DFT results

Calculations on HCHO adsorbed on the fluorinated α-Al2O3(0001) surface with a bridging F density of 15.3 nm⁻² (molecular adsorption, coverage 0.73 nm⁻²) with r2SCAN+rVV10 yield a smallest interatomic distance between non-bonded adsorbate O and surface Al atoms of 3.23 Å, a maximum change in C–O bond length upon adsorption of 0.003 Å and a maximum change in C–H bond length upon adsorption of -0.001 Å.